Simulation summary

At the r²SCAN level, a P dopant on a C site (next to 6 Hf) in Hf₃NbC₄ (R3̄m, rhombohedral) (1 in 16) shows an energy of substitution of 0.95 eV.

According to r²SCAN, a Bi dopant on a Te site in WSTe (P6̄m2, hexagonal) (1 in 8) (remark: doubtful: it includes the strain energy of another functional's geometry) has an energy of substitution of 1.34 eV.

At the PBE level, a vanadium dopant on a Te site in CsLiTeO₄ (I4̄, tetragonal) (1 in 4) (remark: doubtful) shows an energy of substitution of -3.99 eV.

At the MACE-MPA-0+D3(BJ) (machine-learned potential) level, a Si dopant on a Ga site (site 2 of 3) in ordered In₀.₄Ga₀.₆P₀.₂As₀.₈ (Cm, monoclinic) (1 in 9) shows an energy of substitution of 0.97 eV.

According to MACE-MPA-0 (machine-learned potential), a Cd dopant on an Ag site in LaAgPbSb (P4/nmm, tetragonal) (1 in 8) has an energy of substitution of -0.16 eV.

At the PET-OMAD-S (machine-learned potential) level, Hg substituting for Au in Mg3Au (P63/mmc) (1 in 8) shows an energy of substitution of 0.80 eV.

According to PBE, a Sb dopant on a Ge site (site 1 of 2) in Si₃CGe₂ (P3m1, trigonal) (1 in 8) (remark: doubtful: it includes the strain energy of another functional's geometry) has an energy of substitution of 1.11 eV.

At the revPBE+D3(BJ) level, a Sb dopant on a Se site in KNaSe (F4̄3m, cubic) (1 in 8) (remark: doubtful: it includes the strain energy of another functional's geometry) shows an energy of substitution of 3.23 eV.

According to r²SCAN+D3(BJ), a Ge dopant on a P site in ordered In₀.₅Al₀.₅P₀.₅Sb₀.₅ (Pmm2, orthorhombic) (1 in 8) (remark: doubtful: it includes the strain energy of another functional's geometry) has an energy of substitution of 1.31 eV.

At the SevenNet-0 (machine-learned potential) level, a Ge dopant on a Ga site (site 1 of 3) in ordered In₀.₅Ga₀.₅N (Cm, monoclinic) (1 in 9) shows an energy of substitution of 0.63 eV.

According to r²SCAN+D3(BJ), Br substituting for S (next to 2 Pd and 1 Pt) in PtPdTe2S2 (Pm) (1 in 8) (remark: doubtful: the cell's symmetry or starting geometry may have kept it from a lower structure) has an energy of substitution of 0.17 eV.

According to PBE, a Sb dopant on a Si site (site 5 of 6) in ordered Hf₀.₂₅Zr₀.₂₅Ti₀.₅Si₂ (Cm, monoclinic) (1 in 16) has an energy of substitution of 1.74 eV.

At the PBEsol level, an Al dopant on a Ge site in GeSi₂N₄ (Cc, monoclinic) (1 in 4) (remark: doubtful: it includes the strain energy of another functional's geometry) shows an energy of substitution of -1.14 eV.

According to r²SCAN, P substituting for S in Tl3SbS3 (R3m) (1 in 12) has an energy of substitution of 2.20 eV.

According to r²SCAN+rVV10, a Hg dopant on a Ga site in Li₂IrGa (F4̄3m, cubic) (1 in 8) (remark: doubtful: it includes the strain energy of another functional's geometry) has an energy of substitution of 1.60 eV.

At the PET-OMat-S (machine-learned potential) level, a P dopant on a S site in stannite-type Cu₂ZnSnS₄ (1 in 16) shows an energy of substitution of 1.01 eV.

At the PBEsol level, a Hg dopant on a Ga site (4-fold site) in InGaO₃ (P1, triclinic) (1 in 6) (remark: doubtful: it includes the strain energy of another functional's geometry) shows an energy of substitution of 5.19 eV.

According to LDA, a Mg dopant on a Si site (site 2 of 5) in SnSi₅ (P3m1, trigonal) (1 in 20) has an energy of substitution of 1.50 eV.

According to SevenNet-0 (machine-learned potential), a Ti dopant on a Bi site in Bi₂O₂Se (I4/mmm, tetragonal) (1 in 10) has an energy of substitution of -3.03 eV.

According to PET-OMat-S (machine-learned potential), a Ti dopant on a W site (next to 10 Si) in ordered W₀.₇₅Mo₀.₂₅Ge₀.₂₅Si₁.₇₅ (Amm2, orthorhombic) (1 in 6) has an energy of substitution of -0.38 eV.

At the LAK level, Cd substituting for Ag (site 3 of 3) in Ag3Sb (Pmm2) (1 in 24) (remark: doubtful: it includes the strain energy of another functional's geometry) shows an energy of substitution of -0.15 eV.

According to PET-OMat-S+D3(BJ) (machine-learned potential), a Cl dopant on a S site (site 1 of 5) in Sn₃S₅Se (P3m1, trigonal) (1 in 20) has an energy of substitution of -0.69 eV.

According to SevenNet-l3i5 (machine-learned potential), a P dopant on a Si site in Ge₂SiC (R3m, rhombohedral) (1 in 7) (remark: doubtful: it relaxed to a cell whose proportions differ from the given one's by over 8%) has an energy of substitution of -0.40 eV.

At the r²SCAN level, an As dopant on a Te site (site 5 of 5) in In₃GaGeTe₅ (C2, monoclinic) (1 in 15) shows an energy of substitution of 0.43 eV.

According to PBE+D3(BJ), Hg substituting for In in InGaAsSb (R3m) (1 in 7) (remark: doubtful: it includes the strain energy of another functional's geometry) has an energy of substitution of 0.94 eV.

At the LDA level, a Hg dopant on an Al site in In₂AlAs₃ (I4̄m2, tetragonal) (1 in 5) (remark: doubtful: it includes the strain energy of another functional's geometry) shows an energy of substitution of 1.64 eV.

At the rev-vdW-DF2 level, a Ga dopant on a Ge site in GeBi₂Te₄ (R3̄m, rhombohedral) (1 in 4) shows an energy of substitution of -0.07 eV.

At the PBE level, an In dopant on a Si site (site 6 of 6) in ordered Si₀.₅Ge₀.₅ (P1, triclinic) (1 in 24) (remark: doubtful) shows an energy of substitution of 0.90 eV.

According to PET-OMat-S (machine-learned potential), a Sb dopant on a Se site in ordered W₀.₂₅Mo₀.₇₅Se₀.₅Te₁.₅ (Imm2, orthorhombic) (1 in 4) (remark: doubtful: it includes the strain energy of another functional's geometry) has an energy of substitution of 1.52 eV.

According to MACE-MPA-0 (machine-learned potential), a Sb dopant on a Cu site in SnCuO₂ (P4mm, tetragonal) (1 in 8) (remark: doubtful: it includes the strain energy of another functional's geometry) has an energy of substitution of -1.87 eV.

At the LDA level, Se substituting for Br in a sheet of Y2C2IBr (1 in 4) shows an energy of substitution of 1.42 eV.

At the PBEsol level, a Cu dopant on a Fe site in FeCoB (Fmmm, orthorhombic) (1 in 12) shows an energy of substitution of 0.95 eV.